According to r2SCAN+rVV10, the etch step *TaCl3 + *Cl → TaCl4(g) (the Ta is an adatom, and takes Cl from the terrace) on Ta(110) with 4.9 Cl/nm² on the terrace (in-plane supercell area: 1.23 nm2) has a r(Ta-Cl) at the TS, bond formed of 2.82 Å, a Ta-Cl interatomic distance at the saddle point, shorter of two bonds the reaction breaks of 3.18 Å, a Ta-Cl interatomic distance at the saddle point, longer of two bonds the reaction breaks of 4.45 Å and a lower bound for the TS imaginary mode (magnitude) of 55 cm-1.